Calculated properties

* Pt2AgZn2 (P4/mbm), (100) surface, 7.3 Å film: PET-OMat-S (machine-learned potential) surface energy 1.38 J/m²
* trigonal HfTa₂NbN₄ (P3m1, #156): DFT (PBEsol) volume 10.6 Å³ per atom
* trigonal Zn₃S₂Se (P3m1, #156), neutral vacancy on the zinc sublattice (next to 4 S), supercell of 24 atoms: DFT (r2SCAN) (remark: doubtful: the moment doesn't fit the electron count, so bands are partly filled on this k-mesh) net spin moment of the cell 0.777 μB, largest spin moment on one atom 0.115 μB
* tetragonal TiVAl₂(100) (I4/mmm, #139), thickness t = 7.7 Å: DFT (r2SCAN) calculated band gap 0.00 eV
* Hf5ZrC3N3 (Amm2), neutral C vacancy (next to 6 Hf), 24-atom cell: DFT (r2SCAN) density of states within about 0.4 eV of the Fermi level 0.253 states/eV per atom
* Cs2CuAuI6 (I4/mmm), (100) surface, 16.1 Å film: hybrid DFT (HSE06) ionization potential 6.39 eV
* hexagonal ordered Zr₂CTe₀.₅Se₀.₅ (P6̄m2, #187), hafnium replacing zirconium (site 1 of 2), 1 out of 16: HISS density of states within about 0.4 eV of the Fermi level 0.186 states/eV per atom
* monoclinic Y₅SiSe₅ (C2/m, #12): PET-MAD-S 1.6 (machine-learned potential) energy of formation -1.97 eV per atom
* Hf2Fe7 (C2/m): hybrid DFT (HSE06) largest spin moment on one atom 2.996 μB
* monoclinic ordered LaAl₀.₅Ga₀.₅O₃ (P2₁/c, #14): DFT (r2SCAN) mean electron mass 0.71 electron masses
* cubic CoPt₃Al₄ (Im3̄m, #229): PBEsol+DMFT largest lasting moment of a d shell in the paramagnet 0.702 μB, largest instantaneous moment of a d shell 1.437 μB, mass enhancement of the quasiparticles 1.822
* TiVCl6 (C2/m), Zr substituting for V, 1 in 4: HISS calculated widest gap near the Fermi level 1.938 eV, calculated gap between filled and empty levels 1.938 eV, net spin moment of the cell 1 μB, largest spin moment on one atom 2.454 μB
* monoclinic Mn₂VPO₇ (Cm, #8), iron replacing manganese, 1 out of 8: r2SCAN+rVV10 (remark: doubtful: it includes the strain energy of another functional's geometry) substitution energy 1.70 eV
* Y6BSe3S2 (C2/m): MACE-MPA-0 (machine-learned potential) shear modulus (Hill average) 47.50 GPa, Young's modulus (Hill average) 117.2 GPa, Poisson's ratio (Hill average) 0.233, longitudinal speed of sound in a polycrystal 5.120 km/s, transverse speed of sound in a polycrystal 3.020 km/s, elastic Debye temperature 353.1 K
* Au8Al (C2/m): vdW-DF3-opt2 (remark: doubtful: it includes the strain energy of another functional's geometry) energy of formation -0.10 eV per atom
* trigonal Nb₃AlC₂N₂ (P3m1, #156), neutral antisite aluminum on the niobium sublattice (next to 1 C and 3 N), supercell of 32 atoms: SCAN density of states within about 0.4 eV of the Fermi level 0.300 states/eV per atom